Simulation summary

Crystal, Symmetry, Functional, Maximum magnetic moment on an individual atom [Bohr magnetons], Spontaneous magnetization [T], Magnitude of the spin polarisation P at the Fermi energy [%], Energy by which FM order is favored over the best competing order [meV per magnetic atom]
tetragonal Sr₂MnZn₂As₂O₂, I4/mmm, r2SCAN, 3.92, 0.00, 0.00, -5